Calculations on Sr2Bi2O7 in C2/m with r2SCAN meta-GGA yield a volume of 19.5 Å³ per atom.
With HSE06 hybrid DFT, we obtain for rhombohedral TlScS2 in #166 an electron effective mass of 0.66 electron masses.
Calculations on Bi2Si3O9 in P63/m (-2.4% uniaxial strain along [1-100]) with M11 yield a theoretical band gap of 10.53 eV.
With PET-OMat-S (machine-learned potential), we obtain for Ag2TiS3 in Cmc21 a lowest optical phonon at the zone centre (negative if imaginary) of 27.24 cm⁻¹.